formula  symmetry  case  theory  remark  calculated electronic band gap [eV]  observed
orthorhombic CaNb2O6Ta  #38  -1.5% equibiaxial strain in (100)  PBEsol  -  0.00  -
tetragonal Bi2O2Se  #139  -  HSE06@PBE  -  1.20  -
monoclinic S3Sb2  #15  P = 2 GPa  vdW-DF-cx  -  0.36  S3Sb2 (stibnite, Pnma) at ambient pressure: band gap 1.72 eV
SnSi5C6  P3m1  -1.2% biaxial strain in the (10-10) plane  GFN1-xTB (tight binding)  -  1.82  -
orthorhombic Cr2MnNi2Pt3  #65  -  LDA  not the ground state  0.00  -
trigonal CuGaSSe  #156  -  PBE+D3  -  0.00  CuGaSSe (I-42d): optical gap 1.92 eV (absorption)
orthorhombic ordered Rb0.5Li0.5TaO3  #25  +1% [100] uniaxial strain  HSE06@PBE  -  3.96  -
GeSSe  -  sheet  vdW-DF-C09  doubtful: so small a gap may close between the k-points  0.06  -